| formula | space group | system | theory | remark | result |
|---|---|---|---|---|---|
| PdSbTe | P213 | r2SCAN structure | LAK | - | areal ballistic conductance for transport normal to the (001) plane 0.386 ×10¹⁵ S/m²; areal ballistic conductance for transport normal to the (110) plane 0.350 ×10¹⁵ S/m²; areal ballistic conductance for transport normal to the (111) plane 0.357 ×10¹⁵ S/m² |
| La2InSi2 | Pbam | r2SCAN structure, axes c < a < b | GGA-PBEsol | - | areal ballistic conductance for transport normal to the (111) plane 0.284 ×10¹⁵ S/m² |
| fluorite-type lutetium dihydride | No. 225 | r2SCAN-optimized geometry | GGA-PBEsol | - | areal ballistic conductance for transport normal to the (001) plane 0.494 ×10¹⁵ S/m²; areal ballistic conductance for transport normal to the (110) plane 0.534 ×10¹⁵ S/m²; areal ballistic conductance for transport normal to the (111) plane 0.568 ×10¹⁵ S/m² |
| La2H5 | No. 141 | r2SCAN-optimized geometry | GGA-PBEsol | - | areal ballistic conductance for transport normal to the (001) plane 0.236 ×10¹⁵ S/m²; areal ballistic conductance for transport normal to the (100) plane 0.171 ×10¹⁵ S/m²; areal ballistic conductance for transport normal to the (110) plane 0.162 ×10¹⁵ S/m²; areal ballistic conductance for transport normal to the (101) plane 0.197 ×10¹⁵ S/m²; areal ballistic conductance for transport normal to the (111) plane 0.183 ×10¹⁵ S/m² |
| KHgAs | No. 194 | r2SCAN-optimized geometry | r2SCAN meta-GGA | without dispersion, so weakly bound layers or chains may lie too far apart; its Fermi surface is small, so slight doping could change this greatly; it has a gap, or nearly one, in some functional, so may be no metal | areal ballistic conductance for transport normal to the (0001) plane 0.00365 ×10¹⁵ S/m²; areal ballistic conductance for transport normal to the (10-10) plane 0.0207 ×10¹⁵ S/m²; areal ballistic conductance for transport normal to the (11-20) plane 0.0207 ×10¹⁵ S/m²; areal ballistic conductance for transport normal to the (10-11) plane 0.0193 ×10¹⁵ S/m² |
| Ni5Ga3Sn2 | No. 63 | r2SCAN-optimized geometry with lattice parameters a < c < b | r2SCAN meta-GGA | - | areal ballistic conductance for transport normal to the (001) plane 0.453 ×10¹⁵ S/m²; areal ballistic conductance for transport normal to the (100) plane 0.698 ×10¹⁵ S/m²; areal ballistic conductance for transport normal to the (010) plane 0.502 ×10¹⁵ S/m²; areal ballistic conductance for transport normal to the (110) plane 0.700 ×10¹⁵ S/m²; areal ballistic conductance for transport normal to the (101) plane 0.689 ×10¹⁵ S/m²; areal ballistic conductance for transport normal to the (011) plane 0.494 ×10¹⁵ S/m² |
| TiCuGe | Pnma | r2SCAN structure, axes b < a < c | HSE06 hybrid DFT | - | areal ballistic conductance for transport normal to the (111) plane 0.360 ×10¹⁵ S/m² |
| CuPtAsS2 | No. 36 | r2SCAN-optimized geometry with lattice parameters a < c < b | GGA-PBEsol | its Fermi surface is small, so slight doping could change this greatly; it has a gap, or nearly one, in some functional, so may be no metal | areal ballistic conductance for transport normal to the (001) plane 0.0392 ×10¹⁵ S/m²; areal ballistic conductance for transport normal to the (100) plane 0.0455 ×10¹⁵ S/m²; areal ballistic conductance for transport normal to the (010) plane 0.0324 ×10¹⁵ S/m²; areal ballistic conductance for transport normal to the (110) plane 0.0452 ×10¹⁵ S/m²; areal ballistic conductance for transport normal to the (101) plane 0.0440 ×10¹⁵ S/m²; areal ballistic conductance for transport normal to the (011) plane 0.0386 ×10¹⁵ S/m² |
| L11 PtCu | - | r2SCAN-optimized geometry | HSE06 hybrid DFT | - | areal ballistic conductance for transport normal to the (0001) plane 0.484 ×10¹⁵ S/m²; areal ballistic conductance for transport normal to the (10-10) plane 0.982 ×10¹⁵ S/m²; areal ballistic conductance for transport normal to the (11-20) plane 1.02 ×10¹⁵ S/m²; areal ballistic conductance for transport normal to the (10-11) plane 0.984 ×10¹⁵ S/m² |
| La7Pd3 | No. 186 | r2SCAN-optimized geometry | r2SCAN with spin–orbit coupling | - | areal ballistic conductance for transport normal to the (0001) plane 0.288 ×10¹⁵ S/m²; areal ballistic conductance for transport normal to the (10-10) plane 0.199 ×10¹⁵ S/m²; areal ballistic conductance for transport normal to the (11-20) plane 0.203 ×10¹⁵ S/m²; areal ballistic conductance for transport normal to the (10-11) plane 0.260 ×10¹⁵ S/m² |
| YIrSi3 | No. 107 | r2SCAN-optimized geometry | GGA-PBEsol | - | areal ballistic conductance for transport normal to the (001) plane 0.361 ×10¹⁵ S/m²; areal ballistic conductance for transport normal to the (100) plane 0.357 ×10¹⁵ S/m²; areal ballistic conductance for transport normal to the (110) plane 0.361 ×10¹⁵ S/m²; areal ballistic conductance for transport normal to the (101) plane 0.373 ×10¹⁵ S/m²; areal ballistic conductance for transport normal to the (111) plane 0.364 ×10¹⁵ S/m² |
| LuB2C | No. 55 | after r2SCAN structural relaxation, unit cell with c < a < b | HSE06 hybrid DFT | - | areal ballistic conductance for transport normal to the (111) plane 0.454 ×10¹⁵ S/m² |
| NaHg | No. 63 | after r2SCAN structural relaxation, unit cell with c < a < b | LAK | - | areal ballistic conductance for transport normal to the (111) plane 0.467 ×10¹⁵ S/m² |
| Li2AgIn | F-43m | - | r2SCAN with spin–orbit coupling | not checked against measurements | areal ballistic conductance for transport normal to the (001) plane 0.769 ×10¹⁵ S/m²; areal ballistic conductance for transport normal to the (110) plane 0.749 ×10¹⁵ S/m²; areal ballistic conductance for transport normal to the (111) plane 0.773 ×10¹⁵ S/m²; ⟨G/A⟩ in the ballistic limit, averaged over all plane normals 0.763 ×10¹⁵ S/m² |
| hexagonal Laves phase LuOs2 | - | - | LAK | not checked against measurements | areal ballistic conductance for transport normal to the (0001) plane 0.898 ×10¹⁵ S/m²; areal ballistic conductance for transport normal to the (10-10) plane 0.499 ×10¹⁵ S/m²; areal ballistic conductance for transport normal to the (11-20) plane 0.509 ×10¹⁵ S/m²; areal ballistic conductance for transport normal to the (10-11) plane 0.669 ×10¹⁵ S/m²; ⟨G/A⟩ in the ballistic limit, averaged over all plane normals 0.694 ×10¹⁵ S/m² |
| Lu3Os | No. 62 | after r2SCAN structural relaxation, unit cell with c < a < b | r2SCAN with spin–orbit coupling | - | areal ballistic conductance for transport normal to the (111) plane 0.187 ×10¹⁵ S/m² |
| alpha-ThSi2-type LaSi2 | I41/amd | - | r2SCAN meta-GGA | not checked against measurements | areal ballistic conductance for transport normal to the (001) plane 0.498 ×10¹⁵ S/m²; areal ballistic conductance for transport normal to the (100) plane 0.532 ×10¹⁵ S/m²; areal ballistic conductance for transport normal to the (110) plane 0.538 ×10¹⁵ S/m²; areal ballistic conductance for transport normal to the (101) plane 0.522 ×10¹⁵ S/m²; areal ballistic conductance for transport normal to the (111) plane 0.537 ×10¹⁵ S/m²; ⟨G/A⟩ in the ballistic limit, averaged over all plane normals 0.523 ×10¹⁵ S/m² |
| Mo3S3Br | R-3 | r2SCAN structure | HSE06 hybrid DFT | - | areal ballistic conductance for transport normal to the (0001) plane 0.138 ×10¹⁵ S/m²; areal ballistic conductance for transport normal to the (10-10) plane 0.193 ×10¹⁵ S/m²; areal ballistic conductance for transport normal to the (11-20) plane 0.192 ×10¹⁵ S/m²; areal ballistic conductance for transport normal to the (10-11) plane 0.171 ×10¹⁵ S/m² |
| YPdZn | No. 62 | r2SCAN-relaxed structure, b < a < c | r2SCAN meta-GGA | - | areal ballistic conductance for transport normal to the (001) plane 0.288 ×10¹⁵ S/m²; areal ballistic conductance for transport normal to the (100) plane 0.442 ×10¹⁵ S/m²; areal ballistic conductance for transport normal to the (010) plane 0.594 ×10¹⁵ S/m²; areal ballistic conductance for transport normal to the (110) plane 0.600 ×10¹⁵ S/m²; areal ballistic conductance for transport normal to the (101) plane 0.383 ×10¹⁵ S/m²; areal ballistic conductance for transport normal to the (011) plane 0.544 ×10¹⁵ S/m² |
| LuPt | No. 62 | crystal structure from r²SCAN, cell edges b, c, a in order of increasing length | r2SCAN meta-GGA | - | areal ballistic conductance for transport normal to the (111) plane 0.504 ×10¹⁵ S/m² |
| NbOsTe4 | No. 31 | r2SCAN-optimized geometry with lattice parameters a < b < c | r2SCAN with spin–orbit coupling | without dispersion, so weakly bound layers or chains may lie too far apart | areal ballistic conductance for transport normal to the (001) plane 0.0471 ×10¹⁵ S/m²; areal ballistic conductance for transport normal to the (100) plane 0.214 ×10¹⁵ S/m²; areal ballistic conductance for transport normal to the (010) plane 0.0798 ×10¹⁵ S/m²; areal ballistic conductance for transport normal to the (110) plane 0.205 ×10¹⁵ S/m²; areal ballistic conductance for transport normal to the (101) plane 0.206 ×10¹⁵ S/m²; areal ballistic conductance for transport normal to the (011) plane 0.0704 ×10¹⁵ S/m² |
| ZrCuSi | No. 62 | r2SCAN-relaxed structure, b < a < c | r2SCAN with spin–orbit coupling | - | areal ballistic conductance for transport normal to the (111) plane 0.368 ×10¹⁵ S/m² |
| TaPt3 | No. 59 | r2SCAN-optimized geometry with lattice parameters a < c < b | r2SCAN with spin–orbit coupling | - | areal ballistic conductance for transport normal to the (111) plane 0.407 ×10¹⁵ S/m² |
| NbRh3 | No. 221 | r2SCAN-optimized geometry | r2SCAN with spin–orbit coupling | - | areal ballistic conductance for transport normal to the (001) plane 0.804 ×10¹⁵ S/m²; areal ballistic conductance for transport normal to the (110) plane 0.773 ×10¹⁵ S/m²; areal ballistic conductance for transport normal to the (111) plane 0.783 ×10¹⁵ S/m² |
| D024 HfPd3 | No. 194 | r2SCAN-optimized geometry | HSE06 hybrid DFT | - | areal ballistic conductance for transport normal to the (0001) plane 0.259 ×10¹⁵ S/m²; areal ballistic conductance for transport normal to the (10-10) plane 0.185 ×10¹⁵ S/m²; areal ballistic conductance for transport normal to the (11-20) plane 0.182 ×10¹⁵ S/m²; areal ballistic conductance for transport normal to the (10-11) plane 0.194 ×10¹⁵ S/m² |
| ZrPd | No. 63 | r2SCAN-optimized geometry with lattice parameters a < c < b | LAK | the lattice has imaginary phonons at 295 K in one or more functionals | areal ballistic conductance for transport normal to the (111) plane 0.445 ×10¹⁵ S/m² |
| VCoB3 | Cmcm | r2SCAN structure, axes c < a < b | LAK | - | areal ballistic conductance for transport normal to the (001) plane 0.652 ×10¹⁵ S/m²; areal ballistic conductance for transport normal to the (100) plane 0.636 ×10¹⁵ S/m²; areal ballistic conductance for transport normal to the (010) plane 0.337 ×10¹⁵ S/m²; areal ballistic conductance for transport normal to the (110) plane 0.628 ×10¹⁵ S/m²; areal ballistic conductance for transport normal to the (101) plane 0.618 ×10¹⁵ S/m²; areal ballistic conductance for transport normal to the (011) plane 0.646 ×10¹⁵ S/m² |
| tungsten ditelluride | No. 31 | r2SCAN-optimized geometry with lattice parameters a < b < c | GGA-PBEsol | without dispersion, so weakly bound layers or chains may lie too far apart; its Fermi surface is small, so slight doping could change this greatly | areal ballistic conductance for transport normal to the (111) plane 0.0528 ×10¹⁵ S/m² |
| Lu3Ir | Pnma | r2SCAN structure, axes c < a < b | LAK | - | areal ballistic conductance for transport normal to the (001) plane 0.271 ×10¹⁵ S/m²; areal ballistic conductance for transport normal to the (100) plane 0.247 ×10¹⁵ S/m²; areal ballistic conductance for transport normal to the (010) plane 0.282 ×10¹⁵ S/m²; areal ballistic conductance for transport normal to the (110) plane 0.264 ×10¹⁵ S/m²; areal ballistic conductance for transport normal to the (101) plane 0.257 ×10¹⁵ S/m²; areal ballistic conductance for transport normal to the (011) plane 0.279 ×10¹⁵ S/m² |
| B20 CoSi | P213 | - | r2SCAN with spin–orbit coupling | not checked against measurements | areal ballistic conductance for transport normal to the (001) plane 0.0645 ×10¹⁵ S/m²; areal ballistic conductance for transport normal to the (110) plane 0.0651 ×10¹⁵ S/m²; areal ballistic conductance for transport normal to the (111) plane 0.0665 ×10¹⁵ S/m²; ⟨G/A⟩ in the ballistic limit, averaged over all plane normals 0.0652 ×10¹⁵ S/m² |
| C49 hafnium disilicide | - | after r2SCAN structural relaxation, unit cell with c < a < b | HSE06 hybrid DFT | - | areal ballistic conductance for transport normal to the (001) plane 0.409 ×10¹⁵ S/m²; areal ballistic conductance for transport normal to the (100) plane 0.358 ×10¹⁵ S/m²; areal ballistic conductance for transport normal to the (010) plane 0.217 ×10¹⁵ S/m²; areal ballistic conductance for transport normal to the (110) plane 0.353 ×10¹⁵ S/m²; areal ballistic conductance for transport normal to the (101) plane 0.380 ×10¹⁵ S/m²; areal ballistic conductance for transport normal to the (011) plane 0.402 ×10¹⁵ S/m² |
| Ru3Al2B2 | No. 65 | after r2SCAN structural relaxation, unit cell with c < a < b | GGA-PBEsol | - | areal ballistic conductance for transport normal to the (001) plane 0.583 ×10¹⁵ S/m²; areal ballistic conductance for transport normal to the (100) plane 0.569 ×10¹⁵ S/m²; areal ballistic conductance for transport normal to the (010) plane 0.377 ×10¹⁵ S/m²; areal ballistic conductance for transport normal to the (110) plane 0.562 ×10¹⁵ S/m²; areal ballistic conductance for transport normal to the (101) plane 0.560 ×10¹⁵ S/m²; areal ballistic conductance for transport normal to the (011) plane 0.581 ×10¹⁵ S/m² |